DFT results

## gallium nitride GaN, Fe_Ga-V_N pair, net spin 5 μB at charge +3 and 4 μB at charge +2, in a metastable form at charge +3
r2SCAN results
remark: one charge would lose its carrier to a band; such barriers missed their lab check, and real ones can be far lower
height of the crossing point above the initial-state minimum in the configuration coordinate diagram, hole capture at q = +2: 0.64 eV

## zinc oxide ZnO [P6_3mc, no. 186], N substituting for O at an undissociated basal screw dislocation, Burgers vector 1/3⟨11-20⟩, line along ⟨11-20⟩, core structure: shuffle set, in the middle of a six-membered ring, one defect per 12.9 Å of line
r2SCAN results
remark: this method missed its lab check in Si
defect–dislocation interaction energy at defect charge q = 0, with attraction counted as positive: 0.46 eV
defect–dislocation interaction energy at defect charge q = -1, with attraction counted as positive: 0.14 eV

## clean surface of Al2O3 in the amorphous phase, O atom (in C2H3O2; bonded to C, and to Al of the surface) of reacted acetic acid (split into C2H3O2 (on Al) and H (on O)), coverage 0.90 per nm²
r²SCAN+rVV10 results
remark: one small patch, and a learned potential made the glass; other products may be lower
interatomic distance between bonded O and C atoms: 1.31 angstrom
O(adsorbate)-Al(surface) bond distance: 1.78 angstrom
height along the surface normal, measured from the adsorbate-free slab's topmost heavy atom: 1.5 angstrom

## chd adsorbed on Ru(0001) precovered with 5.9 Cl per nm², 1.02 nm² cell, chd: 1,3-cyclohexadiene
rev-vdW-DF2 results
remark: this method missed its lab check on clean surfaces
ΔE_ads (negative for stable adsorption): -1.17 eV
adsorption energy difference from the bare surface (positive if weaker): 1.30 eV

## In at the Mo(110)/β-Si3N4(0001) coincidence interface, one solute atom per 1.05 nm², matched at 15:2 surface cells, rotated by 19.5°, Si3N4 strained by 3.6% and 1.5%
RPBE results
remark: the same calculation in r2SCAN missed its lab check; an idealized interface, with no sites tried inside the Si3N4; the fracture surfaces are metastable
Rice-Wang change in work of separation per solute atom, solute on the Mo fracture surface (negative if embrittling): -1.09 eV

## amorphous HfOF2, top Hf atom (originally bonded to 6 F) carrying 1 PMe3, 1.39 nm² cell
r²SCAN+rVV10 results
remark: one site of one small amorphous model
atoms-in-molecules (AIM) Bader charge of Hf: 2.80 e
sum of the Bader charges of the ligands: 0.26 e
outward displacement of the Hf atom: 0.13 angstrom
shortest Hf-surface bond distance, d_min: 2.09 angstrom
number of surface bonds retained by the Hf atom: 5

## amorphous In-Ga oxide (In:Ga = 1:2), O atom (bonded to 3 Ga; 2.57 Å from the defect) at an O vacancy (charge +2; the missing O was bonded to 2 Ga; nearest metals Ga at 1.9 Å, Ga at 2.7 Å, Ga at 2.8 Å, In at 2.8 Å and Ga at 3.1 Å)
r2SCAN results
remark: such values missed their lab check; a learned potential made the glass
¹⁷O quadrupole coupling C_Q (eQV_zz/h): 6.66 MHz
EFG tensor asymmetry: 0.14

## amorphous Ga-Zn oxide (Ga:Zn = 1:1), O atom (bonded to 1 Ga and 2 Zn; 3.41 Å from the defect) at an O vacancy holding two H (charge +2; as one H on metal and a hydroxyl; the missing O was bonded to 2 Ga and 1 Zn; nearest metals Zn at 1.7 Å, Ga at 1.8 Å, Ga at 3.0 Å, Ga at 3.1 Å and Ga at 3.6 Å)
r2SCAN results
remark: such values missed their lab check; a learned potential made the glass; includes a lasting rearrangement of the glass
¹⁷O quadrupole coupling C_Q (eQV_zz/h): 5.14 MHz
EFG tensor asymmetry: 0.41

## clean Si-Co-Si trilayer-terminated CoSi2(111), N atom (in C8H24N4Ta; bonded to 2 C and Ta, and to Si of the surface) of reacted Ta(NMe2)5 (split into C8H24N4Ta (on Co and Si) and C2H6N (on Si)), coverage 0.91 per nm²
RPBE ΔSCF on r²SCAN+rVV10 geometries results
remark: not checked against measurements; other products may be lower
core-level N 1s binding-energy shift (relative to N bonded to 2 C and Ta in gaseous Ta(NMe2)5, a mean over 5 such atoms, after adding the adsorbate-free surface's work function): 1.00 eV

## interstitial O defect in the near-interface region of a SiO2/4H-SiC(1-100) stack, 5.5 Å into the 4H-SiC from interface 2, bonded to 1 C + 1 Si at charge 0, bonded to 4 Si at charge -2
r2SCAN results
remark: one site in one model; its depth differs with its charge; the same calculation in HSE06 missed its lab check
0/-2 CTL referenced to the 4H-SiC VBM: 2.07 eV

## O on N's site with added H near the interface of Si3N4 on the polar faces of GaN, 6.0 Å into the GaN from interface 2, the N face, (000-1), of GaN against Si3N4
HISS results
remark: one site in one model; one charge is only metastable; the same calculation in HSE06 missed its lab check
E_t − E_v (+2/+1), GaN: 4.51 eV

## SiC [P63mc], wurtzite structure, in shear on (0001) along [1-100], other stresses relaxed
r2SCAN results
change in volume when sheared to 21% strain: -0.6 %
change in volume when sheared to 24.5% strain: -0.8 %
change in volume when sheared to 28% strain: -1.2 %
change in volume when sheared to 31.5% strain: -1.7 %
change in volume when sheared to 33.2% strain: -2.0 %
change in volume when sheared to 35% strain: -2.4 %

## beta-Ga2O3 [C2/m], Li on Ga's site next to Ti on Ga's site, charge +1, spin 1, on the Ga site with 4 O at a mean 1.84 Å and the Ga site with 6 O at a mean 2.00 Å, about C1 symmetry, nucleus: Ti with 6 O at 1.75 to 2.21 Å, part of the defect, 4.55 Å from the atom with the most spin
HSE06 results
spin density integrated over the atom's Voronoi cell: -0.001 electrons
atomic d spin population ρ_d (PAW sphere): -0.001 electrons

## low-cristobalite SiO2(101) (single-silanol coverage: 4.9 nm⁻²), band of the O-H stretch of hydrogen-bonded OH bonded to Mo (one mode per cell) at the reacting site before the step O-MoCl3(OH)* + H2O → O-MoCl2(OH)2* + HCl (earlier: MoCl5 binds at O-H and loses Cl as HCl, then H2O replaces the grafted group's Cl with OH, releasing HCl), 1.6 nm² cell
r²SCAN+rVV10 results
remark: not checked against measurements
IR intensity per cell with the field normal to the surface: 170 km/mol

## aluminum nitride AlN, Na_Al, charge +2, spin 1, about C3v symmetry, nucleus: Al with 4 N at 1.86 to 1.89 Å, 1.89 Å from the atom with the most spin, mean of 6 alike
HSE06 results
remark: the ground state is unsure; may be spin-contaminated
²⁷Al quadrupolar coupling constant: 4.78 MHz
asymmetry parameter of the electric-field-gradient (EFG) tensor: 0.84
spin density integrated over the atom's Voronoi cell: -0.002 electrons
integrated s spin density inside the atomic PAW sphere: -0.003 electrons
spin-up minus spin-down p occupation in the atom's PAW sphere: -0.006 electrons
atomic d spin population ρ_d (PAW sphere): 0.004 electrons

## a-InGaO (In:Ga = 2:1), O atom (bonded to 4 In; 2.22 Å from the defect) at an O vacancy (charge +2; the missing O was bonded to 2 In and 1 Ga; nearest metals Ga at 2.6 Å, In at 2.6 Å, In at 2.8 Å, In at 3.2 Å and In at 3.4 Å)
r2SCAN results
remark: such values missed their lab check; a learned potential made the glass; includes a lasting rearrangement of the glass
¹⁷O quadrupole coupling C_Q (eQV_zz/h): 2.76 MHz
EFG tensor asymmetry: 0.71

## an O vacancy near the interface of amorphous SiO2 on β-Ga2O3(-201), 0.9 Å into the β-Ga2O3 from interface 2, at a site bonded to 3 Ga
HSE06 results
remark: one site in one model
net magnetic moment (spin only) in charge state +1: 1 Bohr magnetons
d_min(Ga–Ga) across the vacancy, q = +1: 3.01 angstrom
max. Hirshfeld spin per atom (Ga, q = +1): 0.44 Bohr magnetons

## S vacancy with added F near the interface of amorphous HfO2 on monolayer MoS2, 1.5 Å into the monolayer MoS2 from interface 1
r²SCAN+rVV10 results
remark: one site in one model; a nearby site is lower; a lower state of another sort isn't counted; a broken-symmetry spin state; not checked against measurements
energy gain on capture of a free F atom (positive if bound) without change of the charge state -1: 4.07 eV
ΔE_b (positive if bound) vs. a free F atom, E_F = E_c of monolayer MoS2: 4.10 eV

## clean TiN(100), C atom (in C3H8N; bonded to 3 H and C) of the adsorbed product of the step Zr(NEtMe)4 → Zr(NEtMe)3* + NEtMe*, coverage 0.86 per nm²
r²SCAN ΔSCF on r²SCAN+rVV10 geometries results
remark: its lab check passed, but had no case like this; the product may have lower forms; the hole is probably overscreened in this small cell
binding energy of the C 1s photoemission line (zero at the Fermi level, calibrated using one measured line): 285.90 eV

## zinc-blende SiGe [F-43m], Fe on Si's site, an ordered alloy, charge -1, spin 5/2, about Td symmetry, nucleus: Si with 4 Ge at 2.39 to 2.40 Å, 7.85 Å from the atom with the most spin, mean of 12 alike
r²SCAN on HSE06 geometries results
remark: the ground state is unsure; the isotropic part lacks core polarization
²⁹Si a_iso: -1.47 MHz
²⁹Si anisotropic HFCC A_aniso (A∥ = A_iso + 2A_aniso): -0.27 MHz

## single Ti adatom on bare C54-TiSi2(001), including any reaction with the surface
PBEsol results
remark: the same calculation in r2SCAN+rVV10 missed its lab check; may include a change of the surface itself; it reacts with the surface, and a lower structure may well be missing; the thin slab distorts; the surface is metastable, as it has a lower form
energy released on adsorbing a free atom from vacuum (positive if exothermic): 7.39 eV

## B1 ZrN, Hf_Zr
PBEsol results
remark: not checked against measurements
isotropic elastic dipole (positive for lattice expansion): -1.2 eV

## amorphous InGaZnO_x (In/Ga/Zn molar ratio 3/1/1), In atom (bonded to 4 O; to 5 O without the defect; 2.28 Å from the defect) at an O vacancy (charge 0; the missing O was bonded to 2 In and 2 Zn; nearest metals Zn at 1.5 Å, In at 1.9 Å, In at 2.3 Å, Zn at 2.3 Å and Zn at 3.5 Å)
r2SCAN results
remark: such values missed their lab check, which had only other elements; a learned potential made the glass; it may ionize in a larger cell
¹¹⁵In NMR quadrupolar coupling parameter C_Q: -265 MHz
EFG tensor asymmetry: 0.81

## β-Si3N4(0001) functionalized with 6.0 NH2 and 6.0 NH per square nanometer, reaction N-SiHCl2* + N → N-SiCl2* + NH (hydrogen abstraction by a radical; following N-H* + SiHCl3 → N-SiHCl2* + HCl; the grafted Si is bonded to one NH of the surface), 1.50 nm² cell
r²SCAN+rVV10 results
position of the slab's highest filled level on the vacuum scale following the reaction and release of any volatile product: -4.91 eV
lowest unoccupied orbital energy of the slab on the vacuum scale after the step, once any gaseous product has left: -3.06 eV
net change over the step in the simulation cell's out-of-plane dipole (positive outwards, initial surface to final surface, any gas-phase product removed): -0.06 e Å